First-principles data

bare RuAl(110)
functional: r²SCAN+rVV10
electron work function: 4.82 eV